{"formula": "NbN", "sg": "#187", "case": "vacancy-mediated migration of Os, replacing niobium, with a niobium-site vacancy as its partner", "xc": "r2SCAN", "remark": "not checked against measurements; activation energies built on it missed their lab check", "Em in the (001) plane [eV]": 3.46, "Em (3D), upper bound [eV]": 4.25, "highest saddle-point energy for solute jumps, relative to the most stable solute–vacancy pair [eV]": 3.39}
{"formula": "diffusion of the pair of substitutional Mo and a vacancy on Al sites in bulk L12 Al3Sc", "xc": "PBEsol", "remark": "not checked against measurements", "activation barrier for migration [eV]": 1.96}
{"formula": "IrAl", "sg": "#221", "case": "vacancy-mediated migration of Pd, replacing aluminum, with an aluminum-site vacancy as its partner", "xc": "RPBE on r2SCAN geometries", "remark": "not checked against measurements; activation energies built on it missed their lab check", "3D migration barrier [eV]": 2.96, "highest saddle-point energy for solute jumps, relative to the most stable solute–vacancy pair [eV]": 2.96}
{"formula": "TaC", "sg": "#225", "case": "vacancy-mediated migration of K, replacing tantalum, with a tantalum-site vacancy as its partner", "xc": "optB86b-vdW on r2SCAN geometries", "remark": "not checked against measurements; activation energies built on it missed their lab check", "3D migration barrier [eV]": 5.35, "highest saddle-point energy for solute jumps, relative to the most stable solute–vacancy pair [eV]": 3.08}
{"formula": "diffusion of the O self-interstitial along the (01-12) twin boundary in corundum Al2O3", "case": "defect charge state 0", "xc": "DD-PBE0", "remark": "the same calculation in r2SCAN missed its lab check", "ΔEm ([2-1-10]) [eV]": 2.18, "ΔEm ([01-1-1]) [eV]": 1.06, "lowest-direction migration energy relative to bulk [eV]": -0.60, "migration barrier in the easiest direction minus the bulk's, plus the segregation energy [eV]": -1.42}
{"formula": "Zr", "sg": "#194", "case": "vacancy-mediated migration of Zn, replacing zirconium, with a zirconium-site vacancy as its partner", "xc": "optB86b-vdW on r2SCAN geometries", "remark": "not checked against measurements", "Em in the (001) plane [eV]": 0.83, "Em (3D), upper bound [eV]": 0.89, "highest saddle-point energy for solute jumps, relative to the most stable solute–vacancy pair [eV]": 0.83, "Eb(solute–vacancy), with Eb > 0 for attraction [eV]": 0.03}
{"formula": "IrO2", "sg": "#136", "case": "diffusion of interstitial Pt", "xc": "RPBE on r2SCAN geometries", "remark": "not checked against measurements; a structure wasn't relaxed in its final electronic state", "migration barrier Em (∥ [001]) [eV]": 0.35, "3D migration barrier [eV]": 1.82, "dissolution energy of Pt at the rate-limiting saddle point (reference: bulk platinum) [eV]": 6.57}
{"formula": "zinc blende ZnS", "sg": "#216", "case": "Sn–vacancy pair moving on the Zn sublattice, path: the lowest for long-range travel, charge 0", "xc": "PBEsol", "remark": "not checked against measurements", "migration energy ΔEm [eV]": 1.34}
{"formula": "TaSi2", "sg": "#180", "case": "diffusion of interstitial Fe", "xc": "r2SCAN", "remark": "not checked against measurements", "migration barrier Em (∥ [001]) [eV]": 2.47, "3D migration barrier [eV]": 2.58, "dissolution energy of Fe at the rate-limiting saddle point (reference: bulk iron) [eV]": 4.46}
{"formula": "diffusion of the pair of substitutional P and a vacancy on Si sites along the (103)[010] symmetric tilt grain boundary in C11b WSi2", "xc": "PBEsol", "remark": "not checked against measurements", "ΔEm ([010]) [eV]": 1.65, "ΔEm ([-301]) [eV]": 1.95, "lowest-direction migration energy relative to bulk [eV]": 0.69, "migration barrier in the easiest direction minus the bulk's, plus the segregation energy [eV]": -0.44}
{"formula": "W2C", "sg": "P-31m", "case": "Mn migration by the vacancy mechanism, on W's site, paired with a vacancy of W", "xc": "r2SCAN", "remark": "not checked against measurements; a lower path may be missing; activation energies built on it missed their lab check", "migration barrier Em (∥ [001]) [eV]": 2.74, "Em (3D), upper bound [eV]": 2.94, "highest saddle-point energy for solute jumps, relative to the most stable solute–vacancy pair [eV]": 1.39}
{"formula": "substitutional Ti–V_Ni pair diffusion along the Σ3 (111)[1-10] symmetric tilt grain boundary in CsCl-type NiAl", "xc": "PBEsol", "remark": "not checked against measurements; the defect's lowest form includes an antisite, and might come apart; a path might leave an antisite behind; a lower path may exist", "ΔEm ([1-10]) [eV]": 2.40, "ΔEm ([11-2]) [eV]": 2.40, "lowest-direction migration energy relative to bulk [eV]": -0.33, "migration barrier in the easiest direction minus the bulk's, plus the segregation energy [eV]": -1.46}
{"formula": "diffusion of the pair of substitutional S and a vacancy on Co sites in bulk CoSi2", "xc": "r2SCAN", "remark": "this method missed its lab check; a path might leave an antisite behind", "activation barrier for migration [eV]": 2.41}
{"formula": "AlAs", "case": "diffusion of interstitial He, path: the lowest for long-range travel, charge 0", "xc": "HSE06", "remark": "not checked against measurements", "migration energy ΔEm [eV]": 0.71, "pressure derivative of the migration barrier, dE_m/dP [Å^3]": 2.8, "biaxial strain sensitivity of the activation energy for migration, (001) plane, tension positive [meV/%]": -14, "min. dE_m/dε over orientations (uniaxial stress ∥ [110], tensile ε > 0) [meV/%]": -24, "maximum strain derivative of the migration barrier over orientations, uniaxial stress along [110] (tensile strain positive) [meV/%]": 10}
{"formula": "Ru2Al3", "sg": "#139", "case": "vacancy-mediated migration of Ge, replacing aluminum, with an aluminum-site vacancy as its partner", "xc": "optB86b-vdW on r2SCAN geometries", "remark": "not checked against measurements; an upper bound; activation energies built on it missed their lab check", "Em in the (001) plane [eV]": 0.89, "Em (3D), upper bound [eV]": 3.22, "highest saddle-point energy for solute jumps, relative to the most stable solute–vacancy pair [eV]": 0.85}
{"formula": "NiSi", "sg": "#62", "case": "vacancy-mediated migration of Rh, replacing nickel, paired with a nickel vacancy, b the shortest and c the longest axis", "xc": "PBEsol on r2SCAN geometries", "remark": "not checked against measurements; activation energies built on it missed their lab check", "migration barrier Em (∥ [010]) [eV]": 2.50, "Em (3D), upper bound [eV]": 2.74, "highest saddle-point energy for solute jumps, relative to the most stable solute–vacancy pair [eV]": 2.47}